{"compound": "Sc-In-Pb compound Sc₂In₃Pb₃", "space_group": "No. 47", "method": "r2SCAN", "volume [Å³/atom]": 25.1}
{"compound": "potassium silver chromium oxide KAgCrO₄", "space_group": "No. 164", "method": "r2SCAN+U", "density [g/cm³]": 4.20, "energy above competing phases [meV/atom]": 57}